First-principles data

aqueous cleavage of the Si-N bond of Si(OSi(OH)3)(OH)2-NHSiH3 (a cluster model of nitride with silica on it) by HF2⁻ with NH4⁺, 3 further explicit waters, etchant at 1 mol/L, its parts already together, associative path / PBE0-D3(BJ)/SMD//B3LYP-D4 (remark: this method missed its lab check; ωB97M-V's Si-N barriers are far below those from measured etch rates) / Δ‡G at 25 °C (greatest increase from the reactants or any preceding local minimum) 40.9 kJ mol⁻¹ / log10 of the pseudo-first-order Eyring rate constant per bond in s⁻¹ at 25 °C and 1 mol/L preassociated etchant 5.6
rupture of the Si–N linkage upon HF2⁻ attack on Si(NH2)3–NH2 (a molecular model of silicon nitride) in aqueous media, 4 further explicit waters, etchant at 1 mol/L, an alternative to the lowest path found, associative path / ωB97M-V/C-PCM//B3LYP-D4 (remark: this method missed its lab check; ωB97M-V's Si-N barriers are far below those from measured etch rates) / Δ‡G at 25 °C (greatest increase from the reactants or any preceding local minimum) 48.9 kJ mol⁻¹
aqueous reaction HfF3-OSi(OH)3 + HCl (Hf–O cleavage, Hf silicate cluster model), 3 further explicit waters, etchant at 1 mol/L, its parts already together, a path on which the metal first binds the new group / r²SCAN-D4/SMD//B3LYP-D4 (remark: this method missed its lab check; the metal has fewer neighbors than in many solids, so may react far more easily than its film; the metal may hold too few waters; ωB97M-V's barriers on metals are below measured ones; forms with a further bridge, which can be much lower, were left out) / Δ‡G at 25 °C (greatest increase from the reactants or any preceding local minimum) 41.7 kJ mol⁻¹ / log10 of the pseudo-first-order Eyring rate constant per bond in s⁻¹ at 25 °C and 1 mol/L preassociated etchant 5.5
B(NH2)2–NHB(NH2)2 cluster model of boron nitride with its B–N bond cleaved by HF plus H3O⁺ in aqueous solution, 3 further explicit waters, etchant at 1 mol/L, its parts already together, associative path / ωB97M-V/C-PCM//B3LYP-D4 (remark: this method missed its lab check; probably overstates the barrier, as another protonated group would leave first) / Δ‡G at 25 °C (greatest increase from the reactants or any preceding local minimum) 77.4 kJ mol⁻¹ / log10 of the pseudo-first-order Eyring rate constant per bond in s⁻¹ at 25 °C and 1 mol/L preassociated etchant -0.8
reaction of HF with SiH2(GeH3)–OH (model compound for SiGe) that cleaves the Si–O linkage in aqueous solution, 3 further explicit waters, etchant at 1 mol/L, associative path / r²SCAN-D4/SMD//B3LYP-D4 (remark: this method missed its lab check) / Δ‡G at 25 °C (greatest increase from the reactants or any preceding local minimum) 50.0 kJ mol⁻¹ / log10 of the pseudo-first-order Eyring rate constant per bond in s⁻¹ at 25 °C and 1 mol/L etchant 4.0
the aqueous oxidation of the In-As bond of InCl2(H2O)-AsH2 (a cluster model of InAs) by H2O2, 3 further explicit waters, etchant at 1 mol/L, an alternative to the lowest path found, one-step oxidation / ωB97M-V/C-PCM//B3LYP-D4 (remark: this method missed its lab check; a closed shell was kept, though an open one is lower; probably too high, as this functional overestimates saddles with a long O-O bond; the metal has fewer neighbors than in many solids, so may react far more easily than its film; the metal may hold too few waters; ωB97M-V's barriers on metals are below measured ones) / Δ‡G at 25 °C (greatest increase from the reactants or any preceding local minimum) 121.3 kJ mol⁻¹
reaction of H3PO4 with Ge(OH)3–OGe(OH)3 (model compound for GeO2) that cleaves the Ge–O linkage in aqueous solution, 6 further explicit waters, etchant at 1 mol/L, associative path / PBE0-D3(BJ)/SMD//B3LYP-D4 (remark: this method missed its lab check; B3LYP-D4 and ωB97M-V disagree, so the saddle may be misplaced) / Δ‡G at 25 °C (greatest increase from the reactants or any preceding local minimum) 37.3 kJ mol⁻¹ / log10 of the pseudo-first-order Eyring rate constant per bond in s⁻¹ at 25 °C and 1 mol/L etchant 6.3
aqueous oxidation of a corner SiF-Si linkage in an H-terminated 10-atom Si cluster that represents the (111) surface, by the ClO⁻ ion, 3 further explicit waters, etchant at 1 mol/L, multistep oxidation / ωB97M-V/SMD//B3LYP-D4 (remark: this method missed its lab check; the vibrations don't confirm a saddle; only the oxidant's O transfer was searched, and its Cl transfer may be much faster) / Δ‡G at 25 °C (greatest increase from the reactants or any preceding local minimum) 40.9 kJ mol⁻¹ / log10 of the pseudo-first-order Eyring rate constant per bond in s⁻¹ at 25 °C and 1 mol/L etchant 5.6 / log_10 of the second-order transition-state theory rate constant per bond in M⁻¹ s⁻¹ (25 °C, dilute limit) 5.6
SiH3-SiH3 as a silicon cluster model, Si-Si bond oxidized by H2O2(aq), 4 further explicit waters, etchant at 1 mol/L, an alternative to the lowest path found, multistep oxidation / PBE0-D3(BJ)/SMD//B3LYP-D4 (remark: this method missed its lab check) / Δ‡G at 25 °C (greatest increase from the reactants or any preceding local minimum) 112.1 kJ mol⁻¹
aqueous cleavage of the Si-C bond of Si(OH)-CH2 at a corner of the cage Si4(CH2)6, whose other corners bear H (a cluster model of SiC) by acid hydrolysis with H3O⁺, 3 further explicit waters, etchant at 1 mol/L, dissociative path / ωB97M-V/C-PCM//B3LYP-D4 (remark: this method missed its lab check; probably too high, as the hydronium must stay beside the bond) / Δ‡G at 25 °C (greatest increase from the reactants or any preceding local minimum) 156.2 kJ mol⁻¹ / log10 of the pseudo-first-order Eyring rate constant per bond in s⁻¹ at 25 °C and 1 mol/L etchant -14.6
Si–O bond cleavage in the low-k organosilicate cluster model Si(CH3)(OH)2–OSi(OH)3 by HF2⁻ with NH4⁺ in aqueous solution, 3 further explicit waters, etchant at 1 mol/L, its parts already together, an alternative to the lowest path found, associative path / PBE0-D3(BJ)/SMD//B3LYP-D4 (remark: this method missed its lab check) / Δ‡G at 25 °C (greatest increase from the reactants or any preceding local minimum) 63.9 kJ mol⁻¹
Si–Ge oxidation by H2O2(aq) in SiGe modeled as the Si(GeH3)(OH)2-GeH3 cluster, no further explicit waters, etchant at 1 mol/L, one-step oxidation / LC-ωPBE-D3(BJ)/SMD//B3LYP-D4 (remark: this method missed its lab check; ωB97M-V's barriers for Ge and SiGe are far above those from measured etch rates) / Δ‡G at 25 °C (greatest increase from the reactants or any preceding local minimum) 159.8 kJ mol⁻¹ / log10 of the pseudo-first-order Eyring rate constant per bond in s⁻¹ at 25 °C and 1 mol/L etchant -15.2
Ge(OH)3–OGe(OH)3 + H3O⁺(aq) (Ge–O acid hydrolysis, GeO2 cluster model), 6 further explicit waters, etchant at 1 mol/L, an alternative to the lowest path found, associative path / PBE0-D3(BJ)/SMD//B3LYP-D4 (remark: this method missed its lab check; probably too high, as the hydronium must stay beside the bond) / Δ‡G at 25 °C (greatest increase from the reactants or any preceding local minimum) 62.2 kJ mol⁻¹
aqueous H2O attack, assisted by H3PO4, on the Si-O bond of the Si(OH)3-OSi(CH3)3 cluster (silylated oxide or low-k film model), 3 further explicit waters, etchant at 1 mol/L, associative path / ωB97M-V/C-PCM//B3LYP-D4 (remark: this method missed its lab check) / Δ‡G at 25 °C (greatest increase from the reactants or any preceding local minimum) 95.5 kJ mol⁻¹ / log10 of the pseudo-first-order Eyring rate constant per bond in s⁻¹ at 25 °C and 1 mol/L etchant -3.9
cleavage of the Ge–Ge bond in GeH2(GeH3)-GeH3 (Ge cluster model) by F⁻ in aqueous solution, 1 further explicit water, etchant at 1 mol/L, direct path with no adduct / PBE0-D3(BJ)/SMD//B3LYP-D4 (remark: this method missed its lab check; with so few waters the barrier may be far off; ωB97M-V's barriers for Ge and SiGe are far above those from measured etch rates) / Δ‡G at 25 °C (greatest increase from the reactants or any preceding local minimum) 127.1 kJ mol⁻¹ / log10 of the pseudo-first-order Eyring rate constant per bond in s⁻¹ at 25 °C and 1 mol/L etchant -9.5
reaction of H3PO4 with Si(OSiH3)F2–OSiH3 (model compound for SiO2) that cleaves the Si–O linkage in aqueous solution, no further explicit waters, etchant at 1 mol/L, associative path / r²SCAN-D4/SMD//B3LYP-D4 (remark: this method missed its lab check) / Δ‡G at 25 °C (greatest increase from the reactants or any preceding local minimum) 55.0 kJ mol⁻¹ / log10 of the pseudo-first-order Eyring rate constant per bond in s⁻¹ at 25 °C and 1 mol/L etchant 3.2